[RPBE] migration of P atoms through the bulk ruthenium lattice (remark: the same calculation in r2SCAN missed its lab check): relative stability of substitutional P (energy above the lowest-energy P state there) = 0.00 eV, energy of the P_Ru–v_Ru pair above the most favourable P configuration there = 2.17 eV, relative energy of the P interstitial or interstitialcy, referenced to the most stable P state there = 2.77 eV